When V3Cr2W7 (Immm) is calculated with r²SCAN, the mean interatomic distance between chromium and its 8 nearest neighbouring atoms is 2.642 Å.
When VCr3W2 (Amm2) is calculated with r²SCAN, the mean interatomic distance between chromium and its 8 nearest neighbouring atoms is 2.565 Å.